Simulation summary

[PBEsol ΔSCF on r²SCAN geometries] TiN(001)/monoclinic ZrO₂(010)/TiN(001) capacitor with excess oxygen (5.5 atoms/nm²), Zr atom (bonded to 6 O at 2.02 to 2.27 Å and 1 Cl at 2.57 Å; bonded to the added Cl; 3.5 Å into the monoclinic ZrO2(010) from the electrode's outer plane) at interstitial Cl (2.3 Å into the monoclinic ZrO2(010) from the electrode's outer plane) in a stack (remark: atoms' shifts narrowly missed their lab check; one small model of the interface; a final state screened by an electron from the metal, up to 1 eV under the poorly screened one; the oxide's binding energies are probably too high): difference of the Zr 3d binding energy from that of gaseous ZrF4 (the solid's counted from the Fermi level, and the gas's from the vacuum level) = -9.41 eV